Within GLLB-SC, Na3As-type sodium antimonide is found to have an average electron effective mass of 0.15 mₑ.
ordered Sc0.5In0.5N (P-4m2, No. 115) ((001) biaxial strain, ε = -0.5%) was studied in PBE, where its average electron effective mass equals 0.27 mₑ.
Within non-SCC DFTB (tight binding), c-boron nitride (under uniaxial strain of -1.2% in the [110] direction) is found to have an average electron effective mass of 0.51 mₑ.
Within LAK, NaPCO (R3m) is found to have an average electron effective mass of 1.39 mₑ.
Within PBEsol, Ca2PI (R-3m) (-0.8% biaxial strain in the (11-20) plane) (remark: doubtful) is found to have an average electron effective mass of 0.42 mₑ.
ordered Ga0.5Al0.5P (P-4m2, No. 115) was studied in optB88-vdW, where its average electron effective mass equals 0.19 mₑ.
Within r2SCAN, tetragonal cesium bifluoride is found to have an average electron effective mass of 0.51 mₑ.
NaCl-type strontium sulfide (under uniaxial strain of +1% in the [001] direction) was studied in PBE (remark: doubtful), where its average electron effective mass equals 0.40 mₑ.